Crystal, Space group, Method, Result
La2Mn3O9, P-3m1, r²SCAN, density 6.11 g/cm³; cohesive energy 5.70 eV/atom
alpha-Mg2C3, -, HSEsol, magnetic moment 0.00 μB/atom
orthorhombic Mg2NbN3, "Cmc21, orthorhombic", HSE, calculated least direct gap 4.32 eV; density 3.90 g/cm³
triclinic Cs6FeMo2O10, "P1, triclinic", r²SCAN+U, magnetic moment 0.00 μB/atom